Simulation summary

Formula	Space group	System	Theory	Remark	Result
GeTiO3	Pm-3m	-	DFT (PBEsol)	without LO-TO splitting	top optical phonon 579 cm⁻¹
Al2LuYO6	I-42m	-	HSE06@PBE	-	calculated smallest direct gap 5.677 eV
InScY2N4	C2/m	-1.2% [001] uniaxial strain	DFT (PBEsol)	-	static permittivity 48.0
Zn10SSe8Te	Cm	-2% biaxial strain in the (001) plane	Stillinger-Weber (force field)	-	volume 22.6 Å³ per atom